Computed values

Compound & System & Theory & Remark & Hill-averaged bulk modulus [GPa] & Arithmetic mean of the Voigt and Reuss shear moduli [GPa] \\
\hline
polar orthorhombic ZrO$_2$ whose cation sites are 3.12% Y and 3.12% Gd, with 1.56% of the O sites vacant to compensate & no applied stress, one SQS realization with cell contents Zr$_{30}$YGdO$_{63}$ & GGA-PBEsol & not checked against measurements & 201 & 95 \\
Hf$_{0.5}$Zr$_{0.5}$O$_2$:Pr (Pca2₁, 12.5% cation-site substitution, 3.12% of O sites vacant for charge balance) & no applied stress, one SQS realization with cell contents Hf$_{14}$Zr$_{14}$Pr$_4$O$_{62}$ & HSE & not checked against measurements & 187 & 86 \\
P21/c ZrO$_2$ co-doped with 6.25% V on the cation sublattice and 3.12% N on the anion sublattice & no applied stress, one SQS realization with cell contents Zr$_{30}$V$_2$O$_{62}$N$_2$ & r2SCAN+rVV10 & not checked against measurements & 171 & 87 \\
polar o-ZrO$_2$ co-doped on the cation sublattice with Sc (12.5%) and W (6.25%) & no applied stress, one SQS realization with cell contents Zr$_{26}$Sc$_4$W$_2$O$_{64}$ & r²SCAN & not checked against measurements & 173 & 95 \\
polar o-HfO$_2$ co-doped on the cation sublattice with Ba (3.12%) and Mo (3.12%) & no applied stress, one SQS realization with cell contents Hf$_{30}$BaMoO$_{64}$ & r2SCAN+rVV10 & not checked against measurements; uncertain, as one strain is very soft & 198 & 107 \\
polar o-ZrO$_2$ co-doped on the cation sublattice with Ba (6.25%) and Nb (12.5%) & no applied stress, one SQS realization with cell contents Zr$_{26}$Nb$_4$Ba$_2$O$_{64}$ & r²SCAN & not checked against measurements & 152 & 86 \\
HfO$_2$:Eu (Pca2₁, 18.8% cation-site substitution, 4.69% of O sites vacant for charge balance) & no applied stress, one SQS realization with cell contents Hf$_{26}$Eu$_6$O$_{61}$ & HSE & not checked against measurements; the polar phase is strongly distorted; a more distorted form of the stress-free polar phase is lower & 191 & 81 \\
Hf$_{0.25}$Zr$_{0.75}$O$_2$:Mg (Pca2₁, 3.12% cation-site substitution, 1.56% of O sites vacant for charge balance) & no applied stress, one SQS realization with cell contents Zr$_{24}$Hf$_7$MgO$_{63}$ & r2SCAN+rVV10 & not checked against measurements & 209 & 105 \\
polar o-Hf$_{0.5}$Zr$_{0.5}$O$_2$ co-doped on the cation sublattice with Sr (6.25%) and Ta (12.5%) & no applied stress, one SQS realization with cell contents Hf$_{13}$Zr$_{13}$Ta$_4$Sr$_2$O$_{64}$ & GGA-PBEsol & not checked against measurements & 199 & 94 \\
polar orthorhombic (Pca21) HfO2 with Gd on 12.5% of the cation sites and F on 6.25% of the anion sites & stress-free, one quasi-random Hf28Gd4O60F4 cell & r²SCAN & not checked against measurements & 212 & 104 \\
Ce:ZrO$_2$ (monoclinic P21/c, 12.5% cation substitution, adjacent cation planes ⊥ polar-phase a axis filled in sequence) & supercell of Zr$_{28}$Ce$_4$O$_{64}$, σ$_{ij}$ = 0 for all components & r2SCAN+rVV10 & not checked against measurements & 150 & 86 \\
polar o-Hf$_{0.5}$Zr$_{0.5}$O$_2$ co-doped on the cation sublattice with Ba (6.25%) and W (6.25%) & no applied stress, one SQS realization with cell contents Hf$_{14}$Zr$_{14}$Ba$_2$W$_2$O$_{64}$ & r²SCAN & not checked against measurements; uncertain, as one strain is very soft & 142 & 75 \\
polar orthorhombic ZrO$_2$ whose cation sites are 12.5% Y and 6.25% Si, with 3.12% of the O sites vacant to compensate & no applied stress, one SQS realization with cell contents Zr$_{26}$Y$_4$Si$_2$O$_{62}$ & r²SCAN & not checked against measurements & 183 & 79 \\
HfO$_2$ in the polar orthorhombic Pca2_1 structure with N substituted on 1.56% and H on 1.56% of the anion sites & supercell of Hf$_{32}$O$_{62}$NH, σ$_{ij}$ = 0 for all components & r2SCAN+rVV10 & not checked against measurements & 230 & 120 \\
polar o-HfO$_2$ co-doped on the cation sublattice with Sc (12.5%) and W (6.25%) & no applied stress, one SQS realization with cell contents Hf$_{26}$Sc$_4$W$_2$O$_{64}$ & HSE & not checked against measurements & 183 & 104 \\
t-ZrO$_2$:Pr (P42/nmc) with 12.5% Pr on the cation sublattice and 3.12% charge-compensating V_O on the O sublattice & no applied stress, one SQS realization with cell contents Zr$_{28}$Pr$_4$O$_{62}$ & r2SCAN+rVV10 & not checked against measurements & 196 & 68 \\